Simulation summary

Formula, System, Theory, Remark, Result
beta-Si3N4, "Pb on the Si site (Pb_Si), μ_tot(q = 0) = 0 μB, μ_tot(q = -1) = 1 μB", HSE, one charge is never the lowest (negative U), "mass-weighted lattice relaxation ΔQ between the 0 and -1 charge states 1.74 amu^½ Å; max. atomic displacement, 0/-1 0.18 Å"
m-HfO2, "Hg on the Hf site (Hg_Hf), μ_tot(q = +2) = 0 μB, μ_tot(q = +1) = 1 μB", HISS, -, "mass-weighted lattice relaxation ΔQ between the +2 and +1 charge states 3.39 amu^½ Å; max. atomic displacement, +2/+1 0.19 Å"
4H-SiC, "Au in an interstitial position (Au_i), spin magnetic moments of 0 and 1 μB in charge states +1 and 0, respectively, metastable in charge state +1", r²SCAN, one charge is never the lowest (negative U), "mass-weighted lattice relaxation ΔQ between the +1 and 0 charge states 3.48 amu^½ Å; max. atomic displacement, +1/0 0.27 Å"
diamond cubic Si, "Cu in an interstitial position (Cu_i), μ_tot(q = +1) = 0 μB, μ_tot(q = 0) = 1 μB", HISS, depends on the cell's size, "mass-weighted lattice relaxation ΔQ between the +1 and 0 charge states 0.23 amu^½ Å; max. atomic displacement, +1/0 0.01 Å"